With HISS, we obtain for an O vacancy near the interface of amorphous SiO2 on monolayer MoS2 (4.5 Å into the amorphous SiO2 from interface 1, total charge 0, reaction: Si-Si + H2O → Si-OH + H-Si) (remark: one path at one site in one model; may include a change elsewhere in the stack; the products have a lower arrangement; not checked against measurements) a reverse activation energy of 3.13 eV. Calculations on the etch step (*Si)2SiF2 + Br2(g) → (*Si)SiBrF2 + *SiBr (Br2 breaking the Si-Si back bond; once the site has reacted with 1 F2) on F-terminated Si(111) (one F per surface Si atom) (cell area 1.15 nm²) with r2SCAN+rVV10 (remark: this method missed its lab check on barriers; a lower path may exist; an adsorbed atom starts beneath the surface; other bonds change too) yield a reverse activation energy of 1.62 eV. With DFT-HSE06, we obtain for a non-defective Al-O bond near the Al$_{2}$SiO$_{5}$-on-GaN(0001) interface (1.4 Å into the amorphous Al2SiO5 from interface 1, the Ga face, (0001), of GaN against Al2SiO5, total charge 0, reaction: among the atoms of Al-O + HF, a step that breaks O-H, O-Al, O-Al, Al-F, Al-O and Al-F and forms O-H, Al-O, Al-F and Al-O) (remark: one path at one site in one model; a more direct path may be much lower; an end point may not be fully relaxed; more than one step, with one saddle converged; the path dips below its end; not checked against measurements) a reverse activation energy of 0.69 eV. With RPBE, we obtain for a Si dangling bond (backed by two Si and one Ge, a model of the Pb1 centre) near the interface of SiO2 on Si0.5Ge0.5(001) strained to Si (1.0 Å into the Si0.5Ge0.5 from interface 1, total charge 0, reaction: Si• + H2O → Si-OH + H) (remark: one path at one site in one model; the released atom ends up bonded, not free; an end point may not be fully relaxed; the products have a lower arrangement; the end differs between HSE06 and r2SCAN; not checked against measurements) a reverse activation energy of 0.96 eV and a reaction energy, ΔE of 0.91 eV. With HSE06-D3(BJ)//r2SCAN+rVV10, we obtain for the reaction Al (adatom) + In (top layer) → Al (top layer) + In (adatom) (an adatom's exchange into the top layer) on clean InP (110) (1.47 nm² supercell) (remark: not checked against measurements) a barrier of the reverse reaction, largest rise from a local minimum to a saddle point of 1.80 eV. With DFT-r2SCAN, we obtain for a Ge dangling bond (backed by three Ge) near the interface of GeO2 on Ge(001) (1.5 Å into the Ge from interface 2, total charge 0, reaction: Ge-H + HF → Ge-F + H2) (remark: one path at one site in one model; not checked against measurements) a reverse activation energy of 1.63 eV. With r2SCAN+rVV10, we obtain for the etch step *TiF3 + HF(g) → *TiF3-F + H (on 1 O), where F is shared with Ti, Sr and Sr (HF splitting its H-F bond; once the site has reacted with 3 HF) on tetragonal SrTiO$_{3}$(001) (clean, TiO$_{2}$-terminated) (1.21 nm² supercell) (remark: not checked against measurements; the product isn't quite the equation's) a reverse barrier from an intermediate of 1.19 eV. With HSE06-D3(BJ)//r2SCAN+rVV10, we obtain for the reaction O-Sn(tBu)(NMe2)2* + H2O → O-Sn(tBu)(NMe2)(OH)* + HNMe2 (co-reactant's ligand exchange; following O-H* + Sn(tBu)(NMe2)3 → O-Sn(tBu)(NMe2)2* + HNMe2; the grafted Sn is bonded to one O of the surface) on hydroxylated rutile-SnO$_{2}$(110) carrying 4.7 terminal OH nm⁻² and 4.7 bridging OH nm⁻² (1.29 nm² supercell) (remark: r2SCAN+rVV10 missed its lab check on barriers; a lower path may exist; other bonds change too; sensitive to the slab's thickness) a reverse reaction barrier relative to the adsorbed product state of 0.62 eV and a ΔE‡_overall, largest rise from any state to a subsequent one, desorption step included of 0.67 eV. With r2SCAN+rVV10, we obtain for the reaction O-H* + O-GaCl2* → (O)2GaCl* + HCl (later ligand exchange; following O-H* + GaCl3 → O-GaCl2* + HCl; the grafted Ga is bonded to one O and one OH of the surface) on a-SiO$_{2}$ at a surface coverage of 4.1 OH/nm² (cell area 1.45 nm²) (remark: this method missed its lab check on barriers; one patch of a glass that a learned potential made; other bonds change too) a reverse barrier height measured from the adsorbed product state of 0.36 eV and an effective activation barrier E$_{eff}$ (maximum height of any state above any preceding state, desorption included) of 1.92 eV. With HSE06-D3(BJ)//r2SCAN+rVV10 with a ωB97M-V cluster correction, we obtain for the reaction SiH2Cl2(g) → SiHCl2* + H* (dissociative adsorption; SiHCl2 goes to the Sn atom and H to the Ge atom) at the two atoms of one dimer (bare Ge and bare Sn) on 2×1-reconstructed Ge(001), otherwise H-terminated (2.56 nm² supercell) (remark: r2SCAN+rVV10 missed its lab check on barriers; one fragment hasn't reached its own site; the product isn't quite the equation's; the saddle may be that of another motion) a reverse barrier from an intermediate of 0.95 eV. With HSE06-D3(BJ)//r2SCAN+rVV10, we obtain for the etch step *TiF + HCl(g) → *TiF-Cl + H (on 1 O) (HCl splitting its H-Cl bond) on fluorinated TiO$_{2}$(anatase)(001), 4.7 nm⁻² terminal F (1.28 nm² supercell) (remark: not checked against measurements; a higher saddle may lie on the way; the saddle covers only a later part of the step; the saddle covers only part of the step) a reverse activation energy of 0.71 eV. With ωB97M-V//r2SCAN+rVV10, we obtain for the reaction O-TaCl4* + H2O → O-TaCl3(OH)* + HCl (co-reactant's ligand exchange; following O-H* + TaCl5 → O-TaCl4* + HCl; the grafted Ta is bonded to one O and one OH of the surface) on OH-terminated amorphous InGaZnO$_{4}$ (6.9 OH/nm²) (1.16 nm² supercell) (remark: r2SCAN+rVV10 missed its lab check on barriers; a higher saddle may lie on the way; one patch of a glass that a learned potential made) a barrier of the reverse reaction, largest rise from a local minimum to a saddle point of 0.35 eV. With r2SCAN+rVV10, we obtain for the etch step *GaBr2 + Br2(g) → *GaBr2-Br + Br (on 1 As), where Br is shared with In (Br2 splitting its Br-Br bond; once the site has reacted with 2 Br2) on bare (110) facet of In$_{0.5}$Ga$_{0.5}$As (1.46 nm² supercell) (remark: not checked against measurements; a barrierless path may exist; a higher saddle may lie on the way; a lower path may exist; the alloy is an ordered stand-in; the reference surface relaxed to a lower form; the saddle covers only a later part of the step; the saddle covers only part of the step) a reverse activation energy of 0.21 eV. Calculations on a C dangling bond (backed by three Si) near the interface of SiO2 on the polar faces of 4H-SiC (0.8 Å into the 4H-SiC from interface 2, the C face, (000-1), of 4H-SiC against SiO2, total charge +1, reaction: C-H → bare C + H in a nearby bond) with HISS (remark: one path at one site in one model; the products have a lower arrangement; the same calculation in HSE06 missed its lab check) yield a reverse activation energy of 0.79 eV. With RPBE//r2SCAN+rVV10, we obtain for the etch step *OH + *OH → *O + H2O(g) (H2O forming from OH and a neighbouring OH; once the site has reacted with 2 HF) on adsorbate-free m-HfO$_{2}$(-111) (1.31 nm² supercell) (remark: not checked against measurements; a higher saddle may lie on the way; the initial surface may have a lower form; the reference surface relaxed to a lower form; the saddle covers only a later part of the step; the saddle covers only part of the step) an activation energy of the reverse reaction, measured from the adsorbed products of 0.43 eV. With DFT-r2SCAN, we obtain for a trivalent silicon center bonded to two Si and one O near the interface of (001) silicon with a SiO$_{2}$ interlayer capped by HfO$_{2}$ (model 2) (0.5 Å into the Si from interface 1, the upper (001) face of Si against SiO2, total charge -1, reaction: Si-H + H in a bond of the channel → bare Si + H2) (remark: one path at one site in one model; the bonds that change differ from those named; an end point may not be fully relaxed; the products have a lower arrangement; the same calculation in HSE06 missed its lab check) a reverse activation energy of 0.96 eV. With HSE06-D3(BJ)//r2SCAN+rVV10, we obtain for the reaction O-H* + WF6 → O-WF5* + HF (first ligand exchange) on hydroxylated monoclinic-phase ZrO$_{2}$(-111) at 2.3 terminal OH, 2.3 bridging OH and 2.3 H$_{2}$O per nm² (cell area 1.33 nm²) (remark: r2SCAN+rVV10 missed its lab check on barriers; a higher saddle may lie on the way; the saddle covers only a later part of the step; the saddle covers only part of the step) a reverse barrier height measured from the adsorbed product state of 0.76 eV. With DFT-HSE06, we obtain for trivalent Si center back-bonded to two Si atoms and one O atom near the Si(001)/HfO$_{2}$ interface (0.6 Å into the Si from interface 2, the lower (001) face of Si against HfO2, total charge 0, reaction: among the atoms of Si-F + H2O, a step that breaks Si-F, Hf-O, O-Hf, Hf-O and O-H and forms Si-O, O-Hf, O-H, Hf-F and Hf-O) (remark: one path at one site in one model; a more direct path may be much lower; an end point may not be fully relaxed; more than one step, with one saddle converged; the path dips below its end; the products have a lower arrangement; not checked against measurements) a reverse activation energy of 0.49 eV. Calculations on the reaction Ga(C2H5)3(g) → Ga(C2H5)2* + C2H5* (dissociative adsorption) at two atoms of one trimer (bare As and bare As) on clean InAs(111)B-2×2 (1.92 nm² cell) with ωB97M-V//r2SCAN+rVV10 (remark: r2SCAN+rVV10 missed its lab check on barriers; other bonds change too) yield a reverse activation energy of 0.89 eV. Calculations on a single oxygen vacancy near the interface between (100)-oriented orthorhombic Hf$_{0.5}$Zr$_{0.5}$O$_{2}$ and the amorphous SiO$_{2}$ beneath it (3.0 Å into the orthorhombic Hf0.5Zr0.5O2 from interface 1, total charge +2, reaction: H in the O vacancy + H on a nearby anion → the vacancy + H2) with DFT-HSE06 (remark: one path at one site in one model; not checked against measurements) yield a reverse activation energy of 0.35 eV. Calculations on an ordinary near-interface As–As bond in Al$_{2}$O$_{3}$/GaAs(001) (As-terminated substrate) (1.0 Å into the GaAs from interface 1, the upper As-terminated (001) face of GaAs against Al2O3, total charge 0, reaction: As-As + NH3 → As-NH2 + H-As) with RPBE (remark: one path at one site in one model; the products have a lower arrangement; not checked against measurements) yield a reverse activation energy of 0.04 eV and a reaction energy, ΔE of 1.70 eV. Calculations on the reaction CH3* + H* → CH4(g) (recombinative desorption) at two neighbouring top atoms (C-CH3 and C-H) on otherwise H-terminated diamond(111) (cell area 0.88 nm²) with rev-vdW-DF2//r2SCAN+rVV10 (remark: r2SCAN+rVV10 missed its lab check on barriers; a spin crossing wasn't calculated; a structure isn't fully relaxed) yield a reverse barrier height measured from the adsorbed product state of 0.52 eV. Calculations on an O vacancy near the interface of orthorhombic HfO2(100) on amorphous SiO2 (3.0 Å into the orthorhombic HfO2 from interface 1, total charge 0, reaction: among the atoms of the O vacancy + H2, a step that breaks Hf-H and forms Hf-H and Hf-H) with DFT-HSE06 (remark: one path at one site in one model; a more direct path may be much lower; a doubtful saddle; no saddle lies above both ends; not checked against measurements) yield a reverse activation energy of 0.58 eV. Calculations on a gallium dangling bond back-bonded to three nitrogen atoms near the interface of SiO$_{2}$ on polar Al$_{0.25}$Ga$_{0.75}$N faces (0.6 Å into the Al0.25Ga0.75N from interface 1, the metal face, (0001), of Al0.25Ga0.75N against SiO2, total charge 0, reaction: among the atoms of Ga-H + HF, a step that breaks Ga-H and F-H and forms Al-F and H-H) with DFT-r2SCAN (remark: one path at one site in one model; a more direct path may be much lower; an end point may not be fully relaxed; not checked against measurements) yield a reverse activation energy of 0.69 eV.